First-principles data

## Ir<sub>2</sub>Ga<sub>5</sub> (C2/c, no. 15)
GGA-PBEsol results
lowest zone-center optical phonon frequency (negative if imaginary): 67.42 1/cm

## BaNi2Si (P63/mmc)
GGA-PBEsol results
lowest zone-center optical phonon frequency (negative if imaginary): 35.88 1/cm

## Rb<sub>3</sub>Ag<sub>3</sub>As<sub>2</sub> (R-3m, no. 166)
PET-OMat-S (machine-learned potential) results
lowest zone-center optical phonon frequency (negative if imaginary): 40.53 1/cm

## Cd6S2Se3Te (Pm)
PET-MAD-S 1.6 (machine-learned potential) results
lowest zone-center optical phonon frequency (negative if imaginary): 28.98 1/cm

## CuIn2SbSe2 (I-4m2)
MACE-MPA-0 (machine-learned potential) results
lowest zone-center optical phonon frequency (negative if imaginary): 40.65 1/cm

## Cs<sub>2</sub>La<sub>2</sub>TeSe<sub>3</sub> (P3m1, no. 156)
GGA-PBEsol results
lowest zone-center optical phonon frequency (negative if imaginary): 29.57 1/cm

## HfMgTi<sub>2</sub>Sb<sub>2</sub> (I4mm, no. 107)
SevenNet-0 (machine-learned potential) results
lowest zone-center optical phonon frequency (negative if imaginary): 54.89 1/cm

## MgCu<sub>2</sub>PbSe<sub>4</sub> (I-4, no. 82)
PET-OMAD-S (machine-learned potential) results
lowest zone-center optical phonon frequency (negative if imaginary): 53.04 1/cm

## V<sub>2</sub>C (divanadium carbide) (P-3m1, no. 164), using the Ta<sub>2</sub>C cell parameters
GGA-PBEsol results
lowest zone-center optical phonon frequency (negative if imaginary): 176.3 1/cm

## W<sub>3</sub>Pd<sub>2</sub> (I4/mmm, no. 139)
PET-OMAD-S (machine-learned potential) results
lowest zone-center optical phonon frequency (negative if imaginary): 49.33 1/cm

## NbCo3 (I4/mmm)
PET-OMat-S (machine-learned potential) results
lowest zone-center optical phonon frequency (negative if imaginary): 164.9 1/cm

## Mg<sub>3</sub>Pt<sub>2</sub>Cd<sub>2</sub> (R-3m, no. 166)
GGA-PBEsol results
lowest zone-center optical phonon frequency (negative if imaginary): 52.20 1/cm

## TaNb7 (Immm)
PET-MAD-S 1.6 (machine-learned potential) results
lowest zone-center optical phonon frequency (negative if imaginary): 58.11 1/cm

## LuAl<sub>2</sub>GaN<sub>4</sub> (Cmmm, no. 65)
GGA-PBEsol results
lowest zone-center optical phonon frequency (negative if imaginary): 128.7 1/cm

## Pd<sub>4</sub>Ni<sub>4</sub>Si<sub>3</sub>Ge (I4mm, no. 107)
r²SCAN results
lowest zone-center optical phonon frequency (negative if imaginary): 90.85 1/cm

## VIr<sub>4</sub>Pd<sub>3</sub> (I4/mmm, no. 139)
HSE results
lowest zone-center optical phonon frequency (negative if imaginary): 94.00 1/cm

## LaAg2Al2 (I4/mmm)
PET-MAD-S 1.6 (machine-learned potential) results
remark: doubtful: it relaxed to a cell whose proportions differ from the given one's by over 8%
lowest zone-center optical phonon frequency (negative if imaginary): 84.09 1/cm

## Ga<sub>7</sub>As<sub>3</sub>Sb<sub>4</sub> (R3, no. 146)
PET-MAD-S 1.6 (machine-learned potential) results
lowest zone-center optical phonon frequency (negative if imaginary): 70.70 1/cm

## C<sub>9</sub>H<sub>11</sub>NO<sub>3</sub> (P1, no. 1), 1 GPa
rVV10 results
lowest zone-center optical phonon frequency (negative if imaginary): 83.63 1/cm

## TaRuCo<sub>2</sub> (P4/mmm, no. 123)
BEEF-vdW results
lowest zone-center optical phonon frequency (negative if imaginary): 136.3 1/cm

## Sn<sub>7</sub>S<sub>5</sub>SeTe (R3m, no. 160)
MACE-MPA-0 (machine-learned potential) results
lowest zone-center optical phonon frequency (negative if imaginary): -45.21 1/cm

## MgTaAu<sub>6</sub> (P4/mmm, no. 123)
SevenNet-0 (machine-learned potential) results
lowest zone-center optical phonon frequency (negative if imaginary): 45.24 1/cm

## P<sub>2</sub>Se<sub>3</sub> (diphosphorus triselenide) (P-3m1, no. 164)
DFT-LDA results
lowest zone-center optical phonon frequency (negative if imaginary): 90.67 1/cm

## Ti<sub>3</sub>TaTl<sub>2</sub>C<sub>2</sub> (P3m1, no. 156)
HSE results
lowest zone-center optical phonon frequency (negative if imaginary): 46.39 1/cm